GGA-PBEsol gives ZrSiPo in P4/nmm a phonon-limited (1/ρ)(dρ/dT) at room temperature of 0.39 % per K.
r2SCAN with spin-orbit coupling gives sodium mercury antimonide (Na4HgSb2) in R-3m a spin splitting at the top of the valence band with the r2SCAN meta-GGA of 0.000 meV, a r2SCAN Rashba coefficient αR at the valence band maximum of 0.00 eV Å, a CB-edge spin splitting Δc from r2SCAN of 0.000 meV, a r2SCAN Rashba coefficient αR at the CBM of 0.00 eV Å and a r2SCAN VBM valley splitting of 0.000 meV.
r2SCAN, at 300 K with vibrations predicts that zinc-blende GeSi in F-43m has a V(300 K) from r2SCAN with phonon contributions of 21.46 A^3/atom.
a calculation of effective masses (r2SCAN on HSE06's structure, without spin-orbit coupling) predicts that ordered Cd0.5Zn0.5O in I-42d has a lowest hole effective mass in any crystal direction of 1.62 m_0, a highest hole effective mass in any crystal direction of 1.62 m_0, an energy separation between the highest and second-highest valence bands at the VBM k-point of 0.03 eV, a smallest vertical gap to the next band up among states near the conduction band edge of 4.90 eV, a closest approach in energy of the top valence band to the next lower band around the VBM of 0.00 eV and a r2SCAN mean effective mass m* of the heavier carrier type of 1.62 m_0.